Simulation summary

A sheet of Ga8Se5S3 was studied in HSE06@PBE (remark: doubtful), where its CBM depth below vacuum equals 3.39 eV.

When InSb (F-43m) is measured, the band gap is 0.17 eV (sphalerite, 300 K, direct). Within HSE03, zinc-blende InSb in F-43m is found to have a calculated band gap of 0.00 eV.